Simulation summary

[PBE] ZrSi3C2Ge2 (P3m1): cell volume per atom = 15 A^3/atom
[r2SCAN] HgZn7SeTe7 (Pm, monoclinic), uniaxial strain ε = -1% along [001]: first-shell Te bond distance (max.) = 2.779 Å, mean transverse normal strain = 0.231 %
[PBE] MnFePtNi5 (Imma): DOS near E_F (about ±0.4 eV) = 0.814 states/eV per atom, near-E_F spin polarization = -28.55 %, maximum spin magnetic moment on a single atom = 3.439 μB, energy relative to the Amm2 ordering = -0.670 meV per atom
[PBE0@PBE] HfZrSi2O8 (I-4m2, tetragonal): calculated smallest direct gap = 8.172 eV